Computed values

Ta3VPt4Al4 (No. 215); r2SCAN meta-GGA; V/N 17.9 Å^3/atom
SiGe (P-6m2); r2SCAN meta-GGA; energy relative to zinc blende 10.42 meV/atom
YGeTe (No. 129); PET-MAD-S 1.6 (machine-learned potential); VRH shear modulus G 36.55 GPa; Young's modulus (Voigt–Reuss–Hill average) 90.33 GPa; C11 109.3 GPa; C12 38.74 GPa; C13 36.67 GPa; C33 77.42 GPa
Mg3ZnTe4 (No. 215), +4.5% biaxial strain in the (111) plane; AM05 (remark: without LO-TO splitting); highest-frequency Γ mode without LO–TO splitting 254 1/cm
SiC (No. 187), -3% uniaxial strain along [0001]; HSE06 hybrid DFT; calculated minimum vertical band gap 2.737 eV; vs lab value: unstrained SiC (cubic, F-43m): smallest direct gap = 6.0 eV (300 K)
SrAg2GeS4 (No. 23), on the lattice of BaAg2GeS4; r2SCAN meta-GGA; mean nearest-neighbour distance 2.425 Å; average nearest-neighbor distance at the 8-coordinate Sr site 3.301 Å
LaPtP (No. 187); rev-vdW-DF2; E_f -1.42 eV/atom
La2AuCu (No. 225); MACE-MPA-0 (machine-learned potential); B0 56 GPa
FeCo2Pb (No. 225); TM; electronic DOS in a window of about ±0.2 eV centered on the Fermi energy 0.726 states/eV per atom; mean Fermi velocity ⟨vF⟩ 2.836 10⁵ m/s; near-EF spin polarization -54.82 %; largest atomic spin magnetic moment 3.028 μB
CH4 (I-43m); DD-RSH-CAM; calculated minimum vertical band gap 13.02 eV
CaZn2O3 (No. 186); PET-MAD-S 1.6 (machine-learned potential) (remark: without LO-TO splitting); highest-frequency Γ mode without LO–TO splitting 613 1/cm
SrMgZn2H8 (No. 65); GGA-PBEsol (remark: doubtful: the gap is so narrow that the bands may be inverted); electron effective mass m* 0.27 m_0